When GaP (space group F-43m) doped with Ge to 1.5×10²¹ cm⁻³ (6.25% substitution of P) (periodic array of neutral dopants, at the undoped r2SCAN lattice, no spin-orbit coupling) is calculated with LAK on r2SCAN geometries (remark: not checked against measurements), the Ω_cell × rms hole–dopant matrix element Mkk′ for k and k′ 0.81 Å⁻¹ apart at 0.29 eV from the band edge is 160 eV Å³. We ran TASK on r2SCAN+rVV10 geometries on 2H-MoS2 (P63/mmc) with Ta on 3.12% of the Mo sites (5.8×10²⁰ cm⁻³) (bulk layered crystal, periodic array of neutral dopants, at the undoped r2SCAN+rVV10 lattice, no spin-orbit coupling) (remark: not checked against measurements) and found that its Ω_cell × rms hole–dopant matrix element Mkk′ for k and k′ 0.57 Å⁻¹ apart at 0.48 eV from the band edge is 96 eV Å³.